Simulation summary

With GGA-PBEsol, we obtain for LuScTiCo3 [C2/m] a mean distance from Sc to its 14 nearest neighbours of 2.870 Å and a mean distance from Lu to its 14 nearest neighbours of 2.877 Å.